Q: What does r²SCAN give for Au4BaMg6 (space group P-6m2, no. 187)?
A: The volume per atom is 21.5 Å³/atom.

Q: What does r²SCAN give for VAl2Fe (space group Fmmm)?
A: The volume per atom is 13.7 Å³/atom.

Task: estimate the SevenNet-l3i5 (machine-learned potential) result for Cu3Ni (space group R-3m, no. 166).
Answer: volume per atom 11.6 Å³/atom

Task: estimate the SOGGA result for MgTa2Se4 (space group Pnnm).
Answer: volume per atom 19.8 Å³/atom

Q: What does PET-OMat-S (machine-learned potential) give for ordered K1.5Na1.5Bi (space group P3m1, no. 156)?
A: The volume per atom is 38.9 Å³/atom.

Q: What does MACE-MPA-0 (machine-learned potential) give for CoGe2RuY (space group I-4m2, no. 119)?
A: The volume per atom is 17.1 Å³/atom.

Q: What does GGA-PBEsol give for C4MoZr4 (space group I4/m, no. 87)?
A: The volume per atom is 13.3 Å³/atom.

Q: What does r2SCAN+D3(BJ)-ATM give for MgN2Ti (space group R-3m, no. 166)?
A: The volume per atom is 9.7 Å³/atom.

Q: What does MACE-MPA-0 (machine-learned potential) give for Hg2Se2TeZn (space group P1, no. 1)?
A: The volume per atom is 30.3 Å³/atom.

Task: estimate the HSE result for Cd3Hg4STe6 (space group Cm).
Answer: volume per atom 33.8 Å³/atom

Task: estimate the r²SCAN result for Ag8SbP2 (space group C2/m).
Answer: volume per atom 18.9 Å³/atom

Q: What does GGA-PBEsol give for GaHfSb2Zr5 (space group Amm2, no. 38)?
A: The volume per atom is 21.2 Å³/atom.